Computed values

When monoclinic ClO2SrTl (P21/m) is calculated with DFT (r2SCAN), the distance to the next valence band is 0.00 eV.
When orthorhombic YZr2 (Cmcm) is calculated with DFT (r2SCAN), the permittivity at 633 nm (ε1) is -2.1 and the permittivity at 633 nm (ε2) is 27.
We ran r²SCAN+U on Fr2RbPuCl6 (Fm-3m) and found that its site moments (Pu) is 4.70 μB.
When monoclinic AgAl3Sr3 (C2/m) is calculated with DFT (r2SCAN), the colour CIELAB (L*) is 76, the colour CIELAB (a*) is 2, the colour CIELAB (b*) is 0.00 and the colour CIELAB (C*) is 2.
We ran DFT (r2SCAN) on monoclinic Ba2In2Sn (C2/m) and found that its volume is 37.9 Å³/atom.
When orthorhombic ordered SrGe0.75Si0.25 (Pmm2) is calculated with DFT (r2SCAN), the volume is 28.5 Å³/atom.
When monoclinic Np2PuRb2Se6 (C2/m) is calculated with r²SCAN+rVV10, the mean Bader basin volume (Rb) is 29.6 Å³, the mean Bader basin volume (Np) is 21.7 Å³, the mean Bader basin volume (Pu) is 21.0 Å³ and the mean Bader basin volume (Se) is 38.6 Å³.
When tetragonal AuMn2NNi (P4/mmm) is calculated with DFT (r2SCAN), the log moment slope with log volume is 0.63 and the hydrostatic bulk modulus is 155 GPa.
When hexagonal InMg2Ni (P63/mmc) is calculated with DFT (r2SCAN), the states at the Fermi level per eV per atom of its element (Ni 3d) is 0.39, the states at the Fermi level per eV per atom of its element (In 5s) is 0.046 and the states at the Fermi level per eV per atom of its element (In 5p) is 0.62.
When rhombohedral B2MoO6Pb (R-3) is calculated with r²SCAN+U, the Curie Weiss temperature is 30 K.
When ZrTi2N4 (Cmcm) is calculated with DFT (r2SCAN), the resistivity times mean free path along worst axis is 163 ×10⁻¹⁶ Ω m².
When rhombohedral F12LaRb2Zn3 (R-3m) is calculated with DFT (r2SCAN), the magnetisation is 0.043 T and the spin polarisation at Fermi level is -99 %.
When monoclinic BiCuTe2 (P2/m) is calculated with r²SCAN+rVV10, the volume is 29.4 Å³/atom.
We ran DFT (r2SCAN) on hexagonal Au2Mg3RhY3 (P-62m) and found that its width of hyperbolic range is 0.00 eV and its mean interband ε2 from 800 to 2500 nm is 41.
When hexagonal Ni2Rh3Y (P6/mmm) is calculated with DFT (r2SCAN), the states at the Fermi level per eV per atom of its element (Y 4d) is 0.23, the states at the Fermi level per eV per atom of its element (Ni 3d) is 0.88 and the states at the Fermi level per eV per atom of its element (Rh 4d) is 1.00.
We ran r²SCAN+rVV10 on SnGe2S6 (C2/c) and found that its electrons per atom (filled shells, S 3p) is 4.5 and its band centre from the valence band top (filled shells, S 3p) is -2.18 eV.
We ran DFT (r2SCAN) on cubic BaMgO6SrTa (F-43m) and found that its calculated band gap is 0.00 eV.
When Li4CaIn8 (I4/mmm) is calculated with DFT (r2SCAN), the plasma frequency is 4.89 eV, the rms Fermi velocity is 7.12 ×10⁵ m/s, the resistivity times mean free path is 16.7 ×10⁻¹⁶ Ω m², the lowest plasma frequency is 4.23 eV, the highest plasma frequency is 5.99 eV and the resistivity times mean free path along best axis is 12.7 ×10⁻¹⁶ Ω m².
We ran DFT (r2SCAN) on orthorhombic CuNi (Pmma) and found that its plasma frequency is 5.00 eV, its rms Fermi velocity is 3.62 ×10⁵ m/s, its resistivity times mean free path is 8.14 ×10⁻¹⁶ Ω m², its lowest plasma frequency is 3.80 eV, its highest plasma frequency is 6.22 eV and its resistivity times mean free path along best axis is 5.16 ×10⁻¹⁶ Ω m².
When monoclinic InTe4Y2 (C2/m) is calculated with r²SCAN+rVV10, the nearest neighbours (Y–Te) is 3.03 Å and the nearest neighbours (In–Te) is 3.10 Å.
We ran DFT (r2SCAN) on orthorhombic AgCrGeS3 (Cmcm) and found that its electron density of states mass is 3.5 m_e, its effective density of conduction states at 300 K is 1.6e+20 per cm³, its distance to the next conduction band of its spin is 0.01 eV, its hole mass is 1.6 m_e, its hole density of states mass is 2.8 m_e and its effective density of valence states at 300 K is 1.2e+20 per cm³.
We ran r²SCAN+rVV10 on triclinic C30H14F10 (P-1) and found that its formation energy is -0.32 eV/atom.
When tetragonal CuMg30O32Sr (P4/mmm) is calculated with r²SCAN+U, the nearest neighbours (Mg–O) is 1.94 Å, the nearest neighbours (Cu–O) is 2.06 Å and the nearest neighbours (Sr–O) is 2.30 Å.
When Sc3Mg2Pd3 (Immm) is calculated with DFT (r2SCAN), the mean Bader charge (Sc) is 1.54 e, the mean Bader charge (Mg) is 0.60 e and the mean Bader charge (Pd) is -1.93 e.